Calculated properties

[GGA-PBEsol] Ti-Al compound TiAl₂ (Cmcm) (remark: doubtful): polarization-averaged intraband plasma energy = 3.643 eV, (ρλ)_avg over directions = 13.42 10⁻¹⁶ Ω m²
[GGA-PBEsol] Y-Ni-In compound YNi₄In (F4̄3m): polarization-averaged intraband plasma energy = 3.026 eV, (ρλ)_avg over directions = 14.68 10⁻¹⁶ Ω m², νH = 0.323, polycrystalline longitudinal sound velocity = 5.186 km/s, S-wave velocity of the polycrystalline material = 2.654 km/s, Debye characteristic temperature from elastic data = 367.5 K